First-principles data

Calculations on the reaction Pb (adatom) + Ge (top layer) → Pb (top layer) + Ge (adatom) (incorporation of an adatom) on clean Si(001)-2×1, with its top layer of Ge (slab area 2.36 nm² per cell) with r2SCAN+rVV10 yield a Hirshfeld charge of the Pb atom (as an adatom) of 0.28 e and a Hirshfeld charge of the Pb atom (in the top layer) of 0.11 e.